First-principles data

[GGA-PBEsol] GeSi3 [R3m], (11-20) surface, 7.8 Å film, hydrogen-capped: ionization potential (IP) = 4.6 eV
[HSE06 hybrid DFT] Mg5S4Te(100) [I-4m2], d_slab = 6.2 Å: ionization potential (IP) = 5.5 eV
[PBEsol+D3] GaSb, (110)-oriented film, approximately 9 Å thick: ionization potential (IP) = 4.4 eV
[rVV10] 3R-MoTe2 [R3m], nanosheet, 3-layer stack (remark: doubtful): ionization potential (IP) = 4.9 eV; vs measured: MoTe2 (P63/mmc): ionisation energy 4.9 eV ((0001) face, photoemission)